Calculated properties

[DFT (r2SCAN)] ordered Bi₂S₂.₅Se₀.₅ (#12): shortest nearest-neighbor distance = 2.552 Å